With r2SCAN, we obtain for the (001) surface of CaMnSn in P4/nmm an IP of 2.6 eV.
Calculations on a BiAl₂InSb₂(112̄0) slab in P3m1 with r2SCAN+rVV10 yield an IP of 4.8 eV.
Calculations on a Sc₂O₂S(101̄0) slab in P6₃/mmc with r2SCAN yield an IP of 6.0 eV.
With r2SCAN, we obtain for a MoBeO₄(101̄2) slab in P3₁21 an IP of 8.0 eV.
Calculations on an Al₃ScSe₆(213̄1) slab in P3̄1c with r2SCAN yield an IP of 6.3 eV.
With r2SCAN, we obtain for a SrSbO₃(112̄0) slab in R3̄ an IP of 5.7 eV.
With r2SCAN+rVV10, we obtain for the (101) surface of Na2PrAsSeS3 in P21 (remark: 4f levels left out) an IP of 4.8 eV.
Calculations on an orthorhombic ZnSiN₂(110) slab with r2SCAN yield an IP of 5.0 eV.
Calculations on a Ga₂PbTe₄(100) slab in I422 with r2SCAN+rVV10 yield an IP of 5.8 eV.
Calculations on the (110) surface of InGa7O12 in P-1 with r2SCAN yield an IP of 7.1 eV.
Calculations on a MoWTe₄(100) slab in Pmma with r2SCAN yield an IP of 4.9 eV.
With r2SCAN, we obtain for an Al₂GaZn₄Au₃Li₁₀As₁₀(101) slab in C2 an IP of 4.2 eV.
Calculations on a Cs₃AsTe₃(100) slab in P2₁3 with r2SCAN+rVV10 yield an IP of 3.8 eV.
Calculations on the (10-17) surface of MgNbO3 in R-3 with r2SCAN yield an IP of 3.6 eV.
Calculations on a PdTl₂As₄Se₈(001) slab in P1̄ with r2SCAN+rVV10 yield an IP of 5.2 eV.
Calculations on a W₂HfN₄(100) slab in Pnnm with r2SCAN yield an IP of 2.7 eV.
With r2SCAN, we obtain for a MgSi₂C₂(0001) slab in P6₃/mmc an IP of 3.5 eV.
Calculations on the (001) surface of ZrTiO4 in I41/a with r2SCAN+rVV10 yield an IP of 7.7 eV.
With r2SCAN, we obtain for a SnIn₂Se₄(0001) slab in P3̄m1 an IP of 4.9 eV.
Calculations on a Nb₃Cr₂AlO₁₂(311̄) slab in P2/c with r2SCAN yield an IP of 6.0 eV.
With r2SCAN, we obtain for a Be₂Zn₃Te₅(301̄) slab in C2 an IP of 5.5 eV.
With r2SCAN, we obtain for a CaO(101̄0) slab in P6₃/mmc an IP of 4.4 eV.
With r2SCAN, we obtain for the (001) surface of Ti2SnO5 in Cmcm an IP of 4.7 eV.
With r2SCAN, we obtain for an AlTl₂Ge₃SiBO₁₂(100) slab in I4̄ an IP of 6.3 eV.